Q: What does WC give for LiTaOsSi (F-43m)?
A: The C44 is 142.0 GPa, the isotropic Poisson ratio (VRH) is 0.295, the polycrystalline longitudinal sound velocity is 5.304 km s⁻¹, the shear sound speed (polycrystalline) is 2.858 km s⁻¹ and the Debye temperature from elastic constants is 396.5 K.

Task: estimate the PET-OMAD-S (machine-learned potential) result for AgAlSiTe4 (No. 82).
Answer: C44 27.06 GPa, isotropic Poisson ratio (VRH) 0.251, polycrystalline longitudinal sound velocity 3.286 km s⁻¹, shear sound speed (polycrystalline) 1.894 km s⁻¹ and Debye temperature from elastic constants 202.4 K

Task: estimate the MACE-MPA-0 (machine-learned potential) result for the W-Nb-Mo compound WNbMo3 (No. 160).
Answer: C44 150.3 GPa, isotropic Poisson ratio (VRH) 0.333, polycrystalline longitudinal sound velocity 6.407 km s⁻¹, shear sound speed (polycrystalline) 3.204 km s⁻¹ and Debye temperature from elastic constants 422.6 K

Task: estimate the PET-OMat-S (machine-learned potential) result for the manganese cobalt iron nitride MnCo2FeN (No. 123).
Answer: C44 63.35 GPa, isotropic Poisson ratio (VRH) 0.303, polycrystalline longitudinal sound velocity 6.097 km s⁻¹, shear sound speed (polycrystalline) 3.239 km s⁻¹ and Debye temperature from elastic constants 492.6 K

Task: estimate the PET-MAD-S 1.6 (machine-learned potential) result for LiYSe2 (P3m1).
Answer: C44 4.34 GPa and isotropic Poisson ratio (VRH) 0.332

Task: estimate the Stillinger-Weber (force field) result for Hg2Zn3Se4Te (No. 160).
Answer: C44 21.15 GPa, isotropic Poisson ratio (VRH) 0.325, polycrystalline longitudinal sound velocity 3.821 km s⁻¹, shear sound speed (polycrystalline) 1.944 km s⁻¹ and Debye temperature from elastic constants 219.1 K

Task: estimate the PET-OMat-S (machine-learned potential) result for the barium gold copper germanide BaAuCuGe2 (No. 119).
Answer: C44 7.52 GPa, isotropic Poisson ratio (VRH) 0.382, polycrystalline longitudinal sound velocity 3.208 km s⁻¹, shear sound speed (polycrystalline) 1.401 km s⁻¹ and Debye temperature from elastic constants 167.8 K

Q: What does PET-OMAD-S (machine-learned potential) give for Hf2Pt2TlSb (I-42d)?
A: The C44 is 70.14 GPa, the isotropic Poisson ratio (VRH) is 0.311, the polycrystalline longitudinal sound velocity is 4.026 km s⁻¹, the shear sound speed (polycrystalline) is 2.108 km s⁻¹ and the Debye temperature from elastic constants is 253.9 K.

Q: What does GGA-PBEsol give for the rubidium potassium cadmium antimonide RbKCd2Sb2 (No. 164)?
A: The C44 is 10.64 GPa, the isotropic Poisson ratio (VRH) is 0.229, the polycrystalline longitudinal sound velocity is 3.086 km s⁻¹, the shear sound speed (polycrystalline) is 1.831 km s⁻¹ and the Debye temperature from elastic constants is 184.6 K.

Q: What does PET-OMAD-S+D3(BJ) (machine-learned potential) give for Ba2GeSiN4 (No. 82)?
A: The C44 is 64.22 GPa, the isotropic Poisson ratio (VRH) is 0.312, the polycrystalline longitudinal sound velocity is 5.707 km s⁻¹, the shear sound speed (polycrystalline) is 2.981 km s⁻¹ and the Debye temperature from elastic constants is 406.5 K.

Task: estimate the SevenNet-0 (machine-learned potential) result for the barium platinum tin silicide BaPtSn2Si (No. 107).
Answer: C44 19.78 GPa, maximum zone-centre phonon frequency ω_max of the modelled cell 322.3 1/cm, BaPtSn3–BaPtSi3 mixing energy (I4mm endmembers as reference) 5.455 meV per atom, isotropic Poisson ratio (VRH) 0.395, polycrystalline longitudinal sound velocity 3.501 km s⁻¹ and shear sound speed (polycrystalline) 1.456 km s⁻¹

Task: estimate the PET-MAD-S 1.6 (machine-learned potential) result for ordered Sn0.5Ge2.5Pb (No. 160).
Answer: C44 18.79 GPa, isotropic Poisson ratio (VRH) 0.364, polycrystalline longitudinal sound velocity 3.016 km s⁻¹, shear sound speed (polycrystalline) 1.396 km s⁻¹ and Debye temperature from elastic constants 152.7 K